* ZnPdV2O6 (space group P1): r2SCAN+U ρ 5.71 g/cm³, ΔE vs. competing phases 134 meV/atom
* V2AlAs3 (space group Cm): r2SCAN+rVV10 ρ 6.27 g/cm³, ΔE vs. competing phases 260 meV/atom, cohesion energy 4.19 eV per atom, total DOS at the Fermi energy 0.34 per eV per atom
* VRu2B (space group Fm-3m): r2SCAN ρ 9.48 g/cm³, ΔE vs. competing phases 265 meV/atom, cohesion energy 6.06 eV per atom, total DOS at the Fermi energy 0.13 per eV per atom
* Rh3SbTe5 (space group Pmn2_1): r2SCAN+rVV10 ρ 8.38 g/cm³, ΔE vs. competing phases 36 meV/atom, cohesion energy 4.12 eV per atom, total DOS at the Fermi energy 0.56 per eV per atom